| formula | case | functional | remark | result |
|---|---|---|---|---|
| bare TiN(100) versus amorphous SiO2 with 4.1 OH per nm² | initial uptake of MoCl5 after the inhibitor bis(dimethylamino)dimethylsilane (100 Pa; a layer with a one-molecule gap in each cell wherever it stays), precursor at 10 Pa | transition-state theory on r2SCAN+rVV10 (no better than guessing on published processes) | this method missed its lab check on sticking probabilities; first steps on ideal surfaces, not a film's selectivity; one patch of a glass that a learned potential made; the slab has a lower form; this approach missed its lab check on selectivity | log10 of the uptake rate on TiN(100) over that on SiO2 (250 °C) 4.9 |
| an O vacancy in a stack of monoclinic HfO2(010) between Mo(110) electrodes with 5.6 more O per nm² | 1.9 Å from the electrode's outer plane at interface 1, at a site bonded to 2 Hf + 1 Mo, 9.4×10¹³ per cm² | DFT-PBEsol | one site in one model | number of Bader electrons that the electrode gains from the defect 0.75 |
| amorphous ternary oxide containing indium and gallium in a mole ratio of 2 to 1 | O atom (bonded to 4 In; 3.23 Å from the defect) at interstitial H (charge -1; as a hydroxyl; nearest metals In at 2.5 Å, Ga at 2.5 Å, In at 2.6 Å, In at 2.6 Å and In at 2.9 Å) | LAK on r2SCAN geometries | such values missed their lab check; a learned potential made the glass; it may ionize in a larger cell; metals trap two of the electrons, and in HSE06 such forms are almost never as stable as charge +1; includes a lasting rearrangement of the glass | quadrupole coupling C_Q of ¹⁷O 3.57 MHz |
| La-doped m-Hf0.5Zr0.5O2 (P21/c), 6.25 cat% La, with 1.56% compensating O vacancies | +2% biaxial strain relative to the polar phase's (001) plane, lowest-energy orientation for this phase, one Hf15Zr15La2O63 SQS cell | HSE06 on r2SCAN+rVV10 geometries | not checked against measurements | calculated band gap (counting any defect levels) 4.98 eV |